- NbNi2 [Fd-3m]: LDA (VWN)+SOC electronic density of states near the Fermi level (within about 0.2 eV) 1.711 states/eV per atom
- Ti5Cu [Cmmm], on the lattice of V5Cu: MGGAC electronic density of states near the Fermi level (within about 0.2 eV) 1.435 states/eV per atom
- InPdMg5 [P4/mmm, No. 123]: r2SCAN+SOC electronic density of states near the Fermi level (within about 0.2 eV) 0.319 states/eV per atom
- Al4CuIr [R-3m, No. 166]: MS0 electronic density of states near the Fermi level (within about 0.2 eV) 0.324 states/eV per atom